Q: What does r2SCAN+rVV10 give for a Si dangling bond (backed by three Si, a centre of the Pb family) near the interface of HfO2 over a SiO2 interfacial layer on Si(110) (0.7 Å into the Si from interface 1, the upper (110) face of Si against SiO2, total charge 0, reaction: Si• + H2 → Si-H + H) (remark: one path at one site in one model; a doubtful saddle; no saddle lies above both ends; the same calculation in HSE06 missed its lab check)?
A: The energy of the transition state relative to the neutral dangling bond alone and H2 in the gas is 1.09 eV.

Task: estimate the RPBE result for a Si DB backed by three C atoms near the interface of SiO2 with the polar faces of 4H-SiC, interface model 2 (0.7 Å into the 4H-SiC from interface 1, the Si face, (0001), of 4H-SiC against SiO2, total charge 0, reaction: Si• + H2 → Si-H + H) (remark: one path at one site in one model; no saddle lies above both ends; the same calculation in HSE06 missed its lab check).
Answer: energy of the transition state relative to the neutral dangling bond alone and H2 in the gas 1.59 eV

Task: estimate the r2SCAN+rVV10 result for a dangling bond of Ge3≡Ge• type near the Ge(001)/GeO2 interface (1.5 Å into the Ge from interface 2, total charge 0, reaction: Ge• + H2 → Ge-H + H) (remark: one path at one site in one model; the released atom ends up bonded, not free; not checked against measurements).
Answer: energy of the transition state relative to the neutral dangling bond alone and H2 in the gas 0.92 eV and reaction energy from separated reactants to separated products 1.54 eV

Task: estimate the r2SCAN meta-GGA result for a near-interface N dangling bond back-bonded to three Ga atoms in Si3N4/GaN(1-100) (1.0 Å into the GaN from interface 2, total charge 0, reaction: N• + H2 → N-H + H) (remark: one path at one site in one model; a doubtful saddle; no saddle lies above both ends; more than one step, with one saddle converged; not checked against measurements).
Answer: energy of the transition state relative to the neutral dangling bond alone and H2 in the gas 1.02 eV

Task: estimate the HISS result for a near-interface N dangling bond back-bonded to three Ga atoms in Al2O3/GaN(0001) (1.1 Å into the GaN from interface 2, the N face, (000-1), of GaN against Al2O3, total charge 0, reaction: among the atoms of N• + H2, a step that breaks N-H and forms N-H) (remark: one path at one site in one model; a more direct path may be much lower; the dangling bond's spin starts on another atom; not checked against measurements).
Answer: energy of the transition state relative to the neutral dangling bond alone and H2 in the gas 0.80 eV

Q: What does HISS give for an N dangling-bond defect (two Si back bonds) near the nitrogen-incorporated SiO2/Si(001) interface (1.9 Å into the amorphous SiO2 from interface 2, total charge 0, reaction: N• + H2 → N-H + H) (remark: one path at one site in one model; the released atom ends up bonded, not free; not checked against measurements)?
A: The energy of the transition state relative to the neutral dangling bond alone and H2 in the gas is 0.62 eV and the reaction energy from separated reactants to separated products is -0.70 eV.

Task: estimate the LC-ωPBE result for the •Si≡Si_2Ge defect in the near-interface region of nitrided SiO2 on Si-lattice-matched strained Si0.75Ge0.25(110) (0.6 Å into the Si0.75Ge0.25 from interface 1, total charge 0, reaction: Si• + H2 → Si-H + H) (remark: one path at one site in one model; the released atom ends up bonded, not free; an end point may not be fully relaxed; more than one step, with one saddle converged; the same calculation in HSE06 missed its lab check).
Answer: energy of the transition state relative to the neutral dangling bond alone and H2 in the gas 1.27 eV

Q: What does HSE06 hybrid DFT give for a Ga DB backed by three N atoms near the interface of SiO2 with the polar faces of GaN (0.7 Å into the GaN from interface 1, the Ga face, (0001), of GaN against SiO2, total charge 0, reaction: Ga• + H2 → Ga-H + H) (remark: one path at one site in one model; the released atom ends up bonded, not free; more than one step, with one saddle converged; not checked against measurements)?
A: The energy of the transition state relative to the neutral dangling bond alone and H2 in the gas is 1.27 eV.

Q: What does HSE06 hybrid DFT give for an N-Si2 dangling bond near the polar Al0.25Ga0.75N/Si3N4 interfaces (3.3 Å into the amorphous Si3N4 from interface 2, the N face, (000-1), of Al0.25Ga0.75N against Si3N4, total charge 0, reaction: N• + H2 → N-H + H) (remark: one path at one site in one model; the released atom ends up bonded, not free; an end point may not be fully relaxed; more than one step, with one saddle converged; not checked against measurements)?
A: The energy of the transition state relative to the neutral dangling bond alone and H2 in the gas is 1.01 eV.

Task: estimate the HISS result for a near-interface N dangling bond back-bonded to two Si for Si3N4 on Si(001) (4.3 Å into the amorphous Si3N4 from interface 2, total charge 0, reaction: N• + H2 → N-H + H) (remark: one path at one site in one model; not checked against measurements).
Answer: energy of the transition state relative to the neutral dangling bond alone and H2 in the gas 0.56 eV, energy of the final state relative to the neutral dangling bond alone and H2 in the gas -0.23 eV and reaction energy from separated reactants to separated products -0.50 eV

Q: What does LC-ωPBE give for a near-interface N dangling bond back-bonded to three Ga atoms in Al2O3/Al0.25Ga0.75N(0001) (1.0 Å into the Al0.25Ga0.75N from interface 2, the N face, (000-1), of Al0.25Ga0.75N against Al2O3, total charge 0, reaction: N• + H2 → N-H + H) (remark: one path at one site in one model; a doubtful saddle; no saddle lies above both ends; not checked against measurements)?
A: The energy of the transition state relative to the neutral dangling bond alone and H2 in the gas is 0.58 eV.

Q: What does r2SCAN+rVV10 give for a near-interface C dangling bond backed by three Si, Al2O3 on 4H-SiC(0001) (1.0 Å into the 4H-SiC from interface 2, the C face, (000-1), of 4H-SiC against Al2O3, total charge 0, reaction: among the atoms of C• + H2, a step that breaks C-H and Al-H and forms C-H, Al-H and Al-H) (remark: one path at one site in one model; a more direct path may be much lower; an end point may not be fully relaxed; more than one step, with one saddle converged; the same calculation in HSE06 missed its lab check)?
A: The energy of the transition state relative to the neutral dangling bond alone and H2 in the gas is 1.51 eV.